Computed values

Calculations on a (100) slab of Sc2Au6In intermetallic (#12) (8.7 Å film) with mBEEF (remark: doubtful: it includes the strain energy of another functional's geometry) yield a surface energy σ of 1.17 J m⁻².
Calculations on Zn4Si3GeO12 (#146) with LC-ωPBE yield a calculated electronic band gap of 11.06 eV.
Calculations on a substitutional La impurity at the Ba site in BaCrS2 (barium chromium sulfide) (#129) (1 in 8) with r2SCAN+rVV10 (remark: doubtful) yield a net magnetic moment of the simulation cell (spin only) of 0.128 μ_B and a highest spin moment of any atom of 3.363 μ_B.
With TASK, we obtain for Zn2InSb2 (zinc indium antimonide) (#164) a calculated electronic band gap of 0.00 eV.
With DFT-PBEsol, we obtain for a substitutional Bi impurity at the Zn site in wurtzite zinc(II) sulfide (#186) (1 in 18) (remark: doubtful: the moment doesn't fit the electron count, so bands are partly filled on this k-mesh) a calculated largest Eg near the Fermi energy of 1.841 eV and a calculated E_gap (HOMO-LUMO) of 0.000 eV. As measured, undoped ZnS (2H, P63mc) has a band gap of 3.91 eV (2 K, gap at Gamma).
With optB88-vdW, we obtain for a substitutional Pt impurity at the B site in c-boron monophosphide (1 in 27) (remark: doubtful: it includes the strain energy of another functional's geometry) a substitution energy of 3.26 eV.
With rev-vdW-DF2, we obtain for a neutral Ta monovacancy (site 2 of 3) in Ta5Ru6Pt intermetallic (#12) (24-atom cell, from the pure elements) (remark: doubtful: it includes the strain energy of another functional's geometry) an E_f of 3.22 eV.
Calculations on La2AsSb (#194) with MACE-MPA-0 (machine-learned potential) yield a lowest Γ-point phonon frequency excluding acoustic modes (imaginary reported as negative) of 47.57 1/cm.
Calculations on Ga14Se7Bi2Te12 (P1) (close pair) with B3LYP (remark: doubtful) yield a calculated largest Eg near the Fermi energy of 0.703 eV.
Calculations on a substitutional Pd impurity in W (wolfram) (#229) (1 in 32) with hybrid DFT (HSE06) yield a near-Fermi-level density of states (DOS, window half-width ≈ 0.4 eV) of 0.362 states/eV per atom.
Calculations on a substitutional Co impurity at the Rh site in RhCu2 intermetallic (#164) (1 in 9) with rev-vdW-DF2 yield a near-Fermi-level density of states (DOS, window half-width ≈ 0.4 eV) of 0.775 states/eV per atom, a spin polarization P close to the Fermi level of -12.67 %, a net magnetic moment of the simulation cell (spin only) of 2.522 μ_B and a highest spin moment of any atom of 1.522 μ_B.
Calculations on CsRb3F8 (cesium rubidium fluoride) (#71) with BEEF-vdW (remark: doubtful: it includes the strain energy of another functional's geometry) yield an enthalpy of formation of -1.87 eV atom⁻¹.